Q: What does GFN1-xTB (tight binding) give for ordered Ga0.8Al0.2As0.4P0.4Sb0.2 (Cm, #8)?
A: The energy of mixing from Ga4AlAs4Sb and Ga4AlP4Sb in the Cm structure is -18.52 meV/atom.